r²SCAN on HSE06 geometries gives an O atom occupying a N lattice site next to a B vacancy defect in h-BN (at the measured lattice, charge 0, spin 1, about C2v symmetry, nucleus: B with 3 N at 1.44 to 1.45 Å, 3.7 Å from the atom with the most spin, mean of 2 alike, the higher in isotropic coupling's size of 2 such) (remark: in a test radical the isotropic part was over 25% off the all-electron value) an isotropic hyperfine parameter a for ¹¹B of 4.99 MHz and an axial part b of the boron-11 hyperfine tensor (where A∥ = a + 2b) of 0.81 MHz.